- amorphous SiO2 with 4.1 OH/nm², reaction O-H* + MoO2Cl2 → O-MoO2Cl* + HCl at a full inhibitor layer of (dimethylamino)dimethyl(3,3,3-trifluoropropyl)silane (bound by SiMe2(C2H4CF3)(NMe2) + H* → SiC5H10F3* + C2H7N; 2.1 per nm²), 1.45 nm² supercell: optB88-vdW//r²SCAN+rVV10 (remark: not checked against measurements; one patch of a glass that a learned potential made; the slab has a lower form) reaction energy (from the separated reactants to the adsorbed products) 0.04 eV, reaction energy (from the separated reactants to the separated products) 0.39 eV
- clean copper (111) surface, reaction C8H17S* + H2 → OctSH + H* at a full inhibitor layer of 1-octanethiol (bound by OctSH → C8H17S* + ½ H2; 6.1 per nm²), 1.48 nm² supercell: RPBE//r²SCAN+rVV10 (remark: r2SCAN+rVV10 missed its lab check on layers' densities and losses; a higher saddle may lie on the way) transition-state energy (relative to the separated reactants) 1.45 eV, largest barrier from a minimum on the path itself 0.63 eV